formula & system & theory & remark & E$_{vac}$ − E$_{CBM}$ [eV] \\
\hline
lead(II) oxide (PbO) & 2D slab & HSE03 & - & 1.9 \\
ScSnSbTe4 & sheet & DFT (PBE) & doubtful & 3.9 \\
Sc$_2$SeTe$_2$ & 2D slab & HSEsol & doubtful & 4.5 \\
molybdenum ditelluride (MoTe$_2$) & 2D slab, uniaxially strained in-plane by +1.5%, normal to a shortest lattice vector & DFT (r2SCAN) & - & 4.0 \\
WMoSe4 & sheet & DFT (PBE) & - & 3.8 \\
Ga$_4$Te$_2$SeS & 2D slab, uniaxial ε = +1% along the shortest lattice translation & HSE06@PBE & doubtful & 3.8 \\
Hf$_2$ZrS$_3$Se$_3$ & 2D slab, +2% uniaxial strain along the shortest lattice vector, other dimensions fixed & DFT (PBEsol) & - & 5.1 \\
WMoS$_2$Se$_2$ & 2D slab, in-plane strain: +1.5%, biaxial & DFT (PBEsol) & - & 4.1 \\
HfZrS$_4$ & 2D slab, in-plane strain: -1.5%, biaxial & PBE0@PBE & - & 4.5 \\
MoSe2 & sheet, +2.25% biaxial strain in its plane & DFT (PBEsol) & - & 4.1 \\
Ga2SeS & sheet, -2% biaxial strain in its plane & DFT (PBEsol) & doubtful & 3.8 \\
Ge$_2$SSe & 2D slab & HSE03 & - & 3.2 \\